Computed values

When an In_Ga center in tetragonal Fe₆GaSi (P4/mmm) (1 in 4) is calculated with MACE-MPA-0 (machine-learned potential), the substitution energy E_sub is 1.41 eV.